Compound	Case	Functional	Remark	Result
thermal atomic layer deposition of Ir on Ir(211) from Ir(CH2CHCH2)3 and CH3OH, with Ir(CH2CHCH2)3 dosed first	doses: 10 Pa for 2 s then 100 Pa for 10 s, with 5 s purges	a mean-field microkinetic model on optB88-vdW//rev-vdW-DF2 (worse than guessing on published processes)	this model missed its lab check; every site acts as a step edge in the model; the precursor already loosens a ligand as it lands; the model has no sink for the precursor's carbon, so any that stays limits growth; unlimited, CVD-like growth from an endless supply of gas, with solid C favoured	net growth per cycle of iridium at a deposition temperature of 400 °C 47 atoms/nm²
intermediate in the aqueous cleavage of the Si-Si bond of Si(SiH3)3-SiH3 (a cluster model of silicon) by OH⁻	3 further explicit waters, etchant at 1 mol/L, direct path with no adduct; at this point: with the bond broken and a new group on the center	B3LYP-D4/C-PCM	-	distance between the central Si and the leaving Si 2.937 Å; length of the new Si-O bond 1.752 Å; new bond–leaving group bond angle 177 °
gaseous Sc(NH2)	name: amidoscandium	ωB97M-V//ωB97X-D3(BJ)	not checked against measurements; spin-contaminated	VDE of the anion 0.57 eV
N vacancy near the interface of SiO2 on polar Al0.25Ga0.75N surfaces	1.3 Å into the Al0.25Ga0.75N from interface 1, the metal face, (0001), of Al0.25Ga0.75N against SiO2, total charge +1, reaction: the N vacancy + H2 → 2 H on its cations	r2SCAN + transition-state theory with a kT/h prefactor	one path at one site in one model; not checked against measurements	common logarithm of the forward rate coefficient in s⁻¹, with zero-point correction, at 125 °C -1.8; common logarithm of the forward rate coefficient in s⁻¹, with zero-point correction, at 400 °C 4.4; log10 k_r (s⁻¹, ZPE-corrected, T = 125 °C) -7.6; log10 k_r (s⁻¹, ZPE-corrected, T = 400 °C) 1.0
InGaZnO4 in a low-density amorphous state at 5.24 g/cm³	Ga atom (bonded to 4 O; to 5 O without the defect; 2.81 Å from the defect) at interstitial H (charge -1; as H on metal; nearest metals Ga at 1.5 Å, Zn at 2.7 Å, Ga at 2.8 Å, Ga at 3.0 Å and In at 3.0 Å)	LAK on r2SCAN geometries	such values missed their lab check; a learned potential made the glass; usually not the lowest form at this charge	⁷¹Ga quadrupolar coupling constant C_Q 22.6 MHz
bare (0001) β-Si3N4	Al atom (bonded to 3 Cl, and to N of the surface) of intact adsorbed AlCl3, θ = 0.67 nm⁻²	HSE06 ΔSCF on r2SCAN+rVV10 geometries	not checked against measurements; the surface is metastable, as it has a lower form; at best metastable, as a reacted form is lower	Al 2p3/2 binding energy shift relative to Al bonded to 3 Cl in gas-phase AlCl3 -1.35 eV
C54 TiSi2(001)/TiSi2(001) interface with 3.4 F atoms/nm²	written from lowest layer to highest, close-packed rows running in the same direction, cell with a shortest and c longest	r²SCAN	this method missed its lab check; an idealized interface; the parted faces rebuild	W_sep (weakest cleavage plane) 1.96 J m⁻²
surface reaction CHNH2* → NH2* + CH* on the Si termination of TiSi(210) indexed with b < c < a	-	rev-vdW-DF2	not checked against measurements	reaction energy relative to isolated adsorbed species, without coadsorbate interactions -0.12 eV
dried amorphous SiO2, with strained, exposed Si and 1.4 free OH per nm²	C atom (bonded to 2 H, C and Ru, and to Si of the surface) of intact adsorbed (2,4-dimethylpentadienyl)(ethylcyclopentadienyl)ruthenium, coverage 0.69 per nm²	PBEsol ΔSCF on r2SCAN+rVV10 geometries	its lab check passed, but had no case like this; one small patch, and a learned potential made the glass; the surface is metastable, as it has a lower form	C 1s core-electron binding energy (CEBE) from the adsorbate-free substrate's vacuum level on a scale anchored to one measured line 290.96 eV
an SnS-type monolayer of GeSe	at +4% strain along the armchair axis with the other axis held, in a form with no polar shift, on the polar form's lattice	LDA	not checked against measurements	relative energy (polar phase set to zero) 89.68 meV per 4-atom cell
niobium–molybdenum neutral-atom pair in isolation	lowest state found, referenced to the free atoms	scalar-relativistic MP2	not checked against measurements; less sure, as one determinant describes the pair poorly; far from CCSD(T), as second order isn't enough	potential energy of interaction with the atoms 1.5 Å apart 3.693 eV; potential energy of interaction with the atoms 1.6 Å apart -2.904 eV; potential energy of interaction with the atoms 1.8 Å apart -9.004 eV
free-standing slab model of the (011) surface of polar orthorhombic Pmn2_1 HfO2 containing 2 cation layers	indices referred to a 3.4 × 5.1 × 3.8 Å cell, clean surfaces, faces labeled by the as-cut polarization	r2SCAN on r2SCAN+rVV10 geometries	not checked against measurements	polymorph energy of the bulk from which the slab was cut, measured from the monoclinic (P21/c) bulk 125.0 meV per cation
Ca/Ti co-doped rocksalt GaN with 25% Ca and 25% Ti on the cation sites	σ = 0, single SQS configuration, Ga24Ca12Ti12N48	PBEsol	not checked against measurements	cell parameter a 4.445 Å
NiCl2(10-14)	reaction Ni(NMe2)* + Cl* → Ni vacancy + NiCl(NMe2)(g) at a top Ni atom (originally bonded to 5 Cl), 1.44 nm^2 surface supercell	rev-vdW-DF2//r2SCAN+rVV10	not checked against measurements; its electronic state is in doubt	energy required for desorption of the etch product 2.77 eV
single N_Mo defect on a site 0.7 Å under the stepped (321) surface of Mo	N moves off-site on relaxation	rev-vdW-DF2	metastable, as the impurity lies lower away from the site	z(N) − z(top atoms of clean surface) -1.00 Å; deviation of the nitrogen atom from the regular lattice position 1.27 Å; shortest N–Mo distance 2.04 Å; QTAIM charge of N -1.26 e; maximum relaxation distance of any host atom 0.24 Å
CH3C(C)C(CH)CH3* + O* -> CH3C(C)C(C)CH3* + OH* on Ru (10-11)	-	harmonic transition-state theory on r2SCAN+rVV10//rev-vdW-DF2	the same calculation in rev-vdW-DF2 missed its lab check on barriers	log10 of the site-normalized forward rate constant in s⁻¹ at unit coverages, 200 °C -0.9; log10 of the site-normalized forward rate constant in s⁻¹ at unit coverages, 300 °C 1.6; log10 of the site-normalized forward rate constant in s⁻¹ at unit coverages, 400 °C 3.3; log10 of the reverse rate constant in s⁻¹ at 300 °C, per site at unit coverages 1.2